Computed values

## H atom loss from gaseous InHBr₂ to form InBr₂
PBE0-D3(BJ)//ωB97X-D3(BJ) results
remark: not checked against measurements
bond dissociation energy D_0: 2.63 eV

## the gas-phase dissociation AlH2I → AlH2 + I
r²SCAN-D4//ωB97X-D3(BJ) results
remark: not checked against measurements
bond dissociation energy D_0: 3.55 eV

## H atom loss from gaseous HNCO to form NCO, parent molecule: isocyanic acid
PBE0-D3(BJ)//ωB97X-D3(BJ) results
remark: not checked against measurements
bond dissociation energy D_0: 4.65 eV

## gas-phase dissociation EtCOOH → CH3CH2CO2 + H, parent molecule: propionic acid
ωB97M-V//ωB97X-D3(BJ) results
remark: not checked against measurements
bond dissociation energy D_0: 4.69 eV